Calculations on rhombohedral Cd1 Hf1 O3 (R-3, rhombohedral) with HSE06 yield a computed smallest direct gap of 4.837 eV.
With HSE06, we obtain for KInP2S7 (C2) (at 0.5 GPa) a computed smallest direct gap of 3.244 eV.
With HSE06+D3(BJ), we obtain for triclinic Al1 H1 S1 (P1, triclinic) a computed smallest direct gap of 3.572 eV.
With r²SCAN, we obtain for monoclinic Cd7 Mg1 O8 (Cm, monoclinic) a computed smallest direct gap of 0.489 eV.
Calculations on monoclinic Bi2 Cl1 S4 Y1 (C2/m, monoclinic) (at a pressure of 1.5 GPa) with r²SCAN yield a computed smallest direct gap of 2.291 eV.
With HSE06+D3(BJ), we obtain for C10H10Cl4N2Pt (C2/m) a computed smallest direct gap of 2.001 eV.
Calculations on monoclinic Al1 Ga1 Rb2 S4 (C2, monoclinic) with DD-r2SCANH (remark: doubtful: the cell may not be fully relaxed) yield a computed smallest direct gap of 5.459 eV.
With HSE06+D3, we obtain for triclinic C16H8N2 (P-1, triclinic) (at a pressure of 4 GPa) a computed smallest direct gap of 1.871 eV and a hole mass (harmonic mean over directions) of 1.787 m_e.
Calculations on triclinic C8H10N2O6 (P1, triclinic) (uniaxial strain ∥ [100]: -2.4%) with M11 yield a computed smallest direct gap of 9.919 eV.
With DD-r2SCANH, we obtain for monoclinic C3H9ClSi (P21/m, monoclinic) (at a pressure of 2 GPa) a computed smallest direct gap of 9.711 eV.
Calculations on rhombohedral Hg1 Li2 Mg1 N2 (R3m, rhombohedral) with HSE06 yield a computed smallest direct gap of 0.462 eV and a hole mass (harmonic mean over directions) of 0.383 m_e.
Calculations on monoclinic Cd2 Hg8 S1 Se3 Te6 (Pm, monoclinic) with SCAN0 yield a computed smallest direct gap of 0.466 eV.